Calculations on Bi on Pb's site in PbZrO3 in Pbam (on the 4h site with 8 O neighbours at a mean 2.73 Å, in the growth that favours it most, with chemical potentials relative to the elements of 0 eV for Bi and -0.35 eV for Pb) with r2SCAN with HSE06 band edges (remark: an unsure finite-size correction; not checked against measurements) yield a defect formation energy at the valence band maximum (q = -5) of 17.52 eV.
With r2SCAN, we obtain for O_As at the Al core of the 30° Shockley partial dislocation in AlAs in #216 (Burgers vector 1/6⟨112⟩, line along ⟨110⟩, glide plane (111), core structure: glide set, with its core atoms paired along the line, one defect per 16.1 Å of line) (remark: not checked against measurements; includes the potential of a charged line, which depends on the cell) a charge transition level ε(+1/-1) at the dislocation core, relative to the bulk VBM of 1.24 eV.
Calculations on oxygen vacancy in amorphous In–Hf–O (In:Hf = 5:1) (O site coordinated to 4 In, mean of 7 sites) with HSE06 (remark: a learned potential made the glass; probably too shallow; leaves out levels buried in the valence band; some of its traps are shallow in r2SCAN, and may ionise in a larger cell) yield a position of the filled Kohn-Sham defect state relative to the CBM, q = 0 of -1.06 eV.
Calculations on the reaction Rh(hfac)(CO)2* → Rh(hfac)(CO)* + CO* on Rh(111) precovered with 5.7 CO per nm² (1.57 nm² cell, hfac: hexafluoroacetylacetonate) with RPBE//rev-vdW-DF2 (remark: the reactant is unbound in this method, so this means little; the top lies below the separated reactants or products) yield an E_TS − E_IS, with the adsorbed reactant as initial state of -0.04 eV.
With HSE06 on r2SCAN geometries, we obtain for an H atom (neighbours Zn at 1.59 Å (which has 3 O), Zn at 1.68 Å (3 O), In at 2.40 Å (4 O); nearest O at 2.49 and 2.56 Å) at an O vacancy holding one H (charge -1; as H on metal; the missing O was bonded to 1 In and 3 Zn; nearest metals In at 1.7 Å, Zn at 1.9 Å, Zn at 2.0 Å, Zn at 2.2 Å and Zn at 3.1 Å) in a-In-Zn-O (cation ratio In:Zn = 1:3) (remark: such values missed their lab check, which had only other elements; a learned potential made the glass; it may ionize in a larger cell; metals trap two of the electrons, and in HSE06 such forms are almost never as stable as charge +1) a NQCC C_Q for ²H of 0.095 MHz and an electric field gradient asymmetry parameter of 0.20.
With RPBE//rev-vdW-DF2, we obtain for the reaction Al(CH3CH(CH2)CH3)Cl* → AlCl* + CH3CH(CH2)CH3* on Al-terminated NiAl(100) (remark: this method puts whole depositions too far uphill) a reaction energy relative to isolated adsorbed species, without coadsorbate interactions of -0.57 eV.
With harmonic transition-state theory on rev-vdW-DF2, we obtain for the reaction Si3H8* + Cl* → SiH3SiH2SiH2* + HCl* on Ni/Si-terminated NiSi(111) precovered with 6.9 Cl per nm² (supercell area of 1.16 nm²) (remark: this method missed its lab check on clean surfaces' barriers; an adsorbed state may be short-lived; the layer rearranges into a higher form than its reference, and a lower one may exist; the surface itself rearranges) a common logarithm of the rate constant of the forward reaction in s⁻¹ per site, at 200 °C and unit coverages of 1.2, a common logarithm of the rate constant of the forward reaction in s⁻¹ per site, at 300 °C and unit coverages of 3.2 and a common logarithm of the rate constant of the forward reaction in s⁻¹ per site, at 400 °C and unit coverages of 4.6.
Calculations on the (Al_Y + F_O) complex in cubic Y2O3 in #206 (charge -1, C1 symmetry, local vibrational mode: the 2nd highest of 2) with PBEsol at r2SCAN's lattice (remark: its lab check passed, but had no case like this; the structure may be metastable in r2SCAN; may lie within the host's longitudinal optical band) yield a mode frequency (harmonic) of 619 cm-1.
With r2SCAN with HSE06 band edges, we obtain for I_As in zinc-blende BAs an E(2+/+) - E_VBM of 0.89 eV, an E_CBM - E(2+/+) of 0.94 eV, an E(+/0) - E_VBM of 1.52 eV and an E_CBM - E(+/0) of 0.30 eV.
Calculations on an In atom (neighbours O at 2.09, 2.14, 2.20, 2.26, 2.31 and 2.33 Å; H at 2.17 Å; nearest metal Ga at 2.92 Å; 2.17 Å from the defect) at an O vacancy with one H 3.3 Å away (charge 0; as H on metal; the missing O was bonded to 3 Ga; the metals nearest to the vacant site are Ga at 1.4 Å, Ga at 1.8 Å, Ga at 2.2 Å, Ga at 3.2 Å and Ga at 3.6 Å) in amorphous In-Ga oxide (In:Ga = 1:5) with r2SCAN (remark: not checked against measurements; a learned potential made the glass; this method's Ga and In couplings were 30 to 70% too small in two measured radicals; the isotropic part lacks core polarization; this form is never the stable one in HSE06) yield an isotropic ¹¹⁵In HFCC of 86.8 MHz, a ¹¹⁵In hyperfine coupling tensor principal component (smallest in magnitude) of 84.0 MHz, a ¹¹⁵In hyperfine coupling tensor principal component (intermediate in magnitude) of 84.4 MHz and a ¹¹⁵In HFCC (largest-magnitude principal component) of 92.1 MHz.
Calculations on S_O in monoclinic ZrO2 in #14 (q = +3, S = 1/2, 3-fold coordinated O site with a mean Zr–O distance of 2.09 Å, approximate C1 symmetry) with HSE06 (remark: this charge is never the stable one) yield a total spin-up minus spin-down population of the O atoms of 0.43 electrons, a total spin-up minus spin-down population of the S atoms of 0.54 electrons and a total spin-up minus spin-down population of the Zr atoms of 0.03 electrons.
Calculations on Ni on Si's site in diamond cubic Si in Fd-3m with DD-RSH-CAM (remark: less sure for a partly filled d or f shell; a charge may not be stable; this method missed its lab check) yield an E(+/0) - E_VBM of 0.37 eV and an E_CBM - E(+/0) of 0.72 eV. When Si (Fd-3m) is measured, the defect level above the valence band is 0.17 eV (single crystal, for Ni, donor, substitutional, DLTS) and the defect level above the valence band is 0.16 eV (for Ni, donor, (+/0), substitutional, activation enthalpy, DLTS).
Calculations on the (C_O + K_i) complex in low quartz (SiO2) (net magnetization 2 μB (q = +1), 1 μB (q = 0), metastable geometry for q = 0) with HISS yield a total mass-weighted distortion ΔQ (+1/0) of 2.98 amu^½ Å and a peak atomic displacement for the +1/0 charge-state pair of 0.24 Å.
Calculations on Cu(dmap)2 adsorbed on Al-terminated θ-CuAl2(001) precovered with 5.5 CH3 per nm² (1.83 nm² cell, dmap: 1-dimethylamino-2-propoxide) with r2SCAN+rVV10//rev-vdW-DF2 (remark: the same calculation in rev-vdW-DF2 missed its lab check on clean surfaces; the surface itself rearranges; the layer rearranges into a higher form than its reference, and a lower one may exist; a bond is so stretched that an adsorbate may be little more than its pieces; the clean surface was searched harder than the layer) yield a change in E_ads with respect to the pristine surface (positive = less strongly bound) of 1.26 eV.
With binary-encounter-Bethe (BEB) theory on G0W0 levels//ωB97X-D3(BJ), we obtain for gaseous VCl3(NHtBu) (name: (tert-butylamido)trichlorovanadium) (remark: not checked against measurements) a σ_ion (total, electron impact, 70 eV) of 27.4 Å², a σ_ion (total, electron impact, 100 eV) of 26.6 Å², a σ_ion (total, electron impact, 200 eV) of 21.1 Å², a σ_ion (total, electron impact, 500 eV) of 12.4 Å² and a σ_ion (total, electron impact, 1000 eV) of 7.49 Å².
With rev-vdW-DF2, we obtain for AlH2(Me-amd) adsorbed on Cu(111) (Me-amd: N,N'-dimethylacetamidinate) (remark: some starts fell apart, so it may be short-lived) a shortest Al-Cu distance (adsorbate Al, surface Cu) of 2.44 Å, a shortest N-Cu distance (adsorbate N, surface Cu) of 2.03 Å, a shortest H-Cu distance (adsorbate H, surface Cu) of 1.65 Å, a longest C–N bond in the adsorbed species of 1.48 Å, an adsorbate C–C bond length of 1.51 Å and an Al–N bond length in the adsorbate of 1.96 Å.
With ωB97X-V, we obtain for the transition state of the gas-phase reaction CoCp(CO) + Si(OH)3(Si(OH)3) → Co(Si(OH)3)2Cp(CO) (triplet path, step 1 of 2; second reactant: a molecular model of an oxygen vacancy, which is an Si-Si bond; surface modeled: silica) (remark: another of the model's groups binds in the highest saddle, which may lie too low) an absolute frequency of the imaginary mode of 70 cm-1, a cobalt–oxygen interatomic distance for the additional bond joining the reactants of 2.34 Å, a MBO of the extra Co–O bond between the two reactants of 0.19, a total Hirshfeld charge of the reactant 1 fragment of -0.05 e and a net unpaired spin population on the atoms from the first reactant of 1.88.
With PBEsol ΔSCF on HSE06 geometries, we obtain for an added N atom (bonded to 3 Si at 1.77 to 1.78 Å; 0.9 Å into the 4H-SiC from the interface at the C face (000-1) of 4H-SiC) at a C dangling bond (backed by three Si) with N in place of the C (charge 0; 0.9 Å into the 4H-SiC from the interface at the C face (000-1) of 4H-SiC) in a stack of SiO2 on the polar faces of 4H-SiC (remark: atoms' shifts narrowly missed their lab check; one small model of the interface) a N 1s BE (vs. 4H-SiC VBM, calibrated to one measured line) of 396.73 eV.
With r2SCAN on HSE06 geometries, we obtain for the (W_Hf + O_i) complex in ordered Hf0.5Zr0.5O2 in #7 (polar orthorhombic phase, Hf and Zr in alternate (001) planes, charge -1, spin 1/2, about C1 symmetry, nucleus: Hf with 7 O at 2.02 to 2.35 Å, 3.66 Å from the atom with the most spin) a site spin magnetisation (Voronoi-cell integration) of 0.005 electrons.
With r2SCAN, we obtain for MoP in #187 (WC-type phase, under pure shear stress on (10-10) along [-12-10]) a lowest Christoffel eigenvalue ρv² over all propagation directions at 21% shear strain of 9.2 GPa.
With r2SCAN, we obtain for interstitial Na in amorphous GeS2 (for q = +1, averaged over cells with only the lowest-energy site of each counted) (remark: a learned potential made the glass; the guest binds to a flaw of the glass in some cells) a Bader charge of Na of 0.88 e and a total magnetization of 0.0 μ_B.
Calculations on N on B's site next to O on N's site in h-BN in P63/mmc (at the measured lattice, charge 0, spin 1/2, about Cs symmetry, nucleus: N with 2 N at 1.39 Å, part of the defect and with the most spin) with r2SCAN on HSE06 geometries yield a C_Q(¹⁴N) of 4.56 MHz and a site spin magnetisation (Voronoi-cell integration) of 0.667 electrons.
With r2SCAN-D4//ωB97X-D3(BJ), we obtain for the gas-phase protolysis Pt(CH3)3Cp + HCOOH → Pt(HCOO)(CH3)3 + CpH (remark: the same calculation in ωB97M-V missed its lab check on transition metals' reaction enthalpies) an enthalpy of reaction at 298 K of 33.5 kJ mol⁻¹.
Calculations on interstitial H (charge 0; spin moment 1 μB; 0.6 Å into the amorphous SiO2 from the interface; nearest its centre are H at 0.0 Å, Si at 1.5 Å and O at 2.5 Å) in a stack of SiO2 on Si0.5Ge0.5(001) strained to Si with PBEsol on HSE06 geometries (remark: atoms' shifts narrowly missed their lab check; one small model of the interface; the alloy is an ordered stand-in; includes a wider rearrangement of the stack) yield an initial-state Si 2p BE with the defect minus that without it, for one atom 1.5 Å from the defect center of -0.19 eV, a defect-induced ΔE_B(O 1s) (initial state, one atom 2.5 Å from the defect center, lower of 2 distinct values there) of 0.00 eV, an initial-state ΔBE(O 1s) due to the defect (single atom, higher ΔBE of 2 site types 2.5 Å from defect center) of 0.38 eV, an initial-state O 1s BE with the defect minus that without it, for one atom 2.7 Å from the defect center of 0.04 eV, an initial-state ΔBE(O 1s) due to the defect (avg. of 2 atoms, 2.8 Å from defect center) of 0.08 eV and an initial-state Si 2p BE with the defect minus that without it, for one atom 3.1 Å from the defect center of -0.16 eV.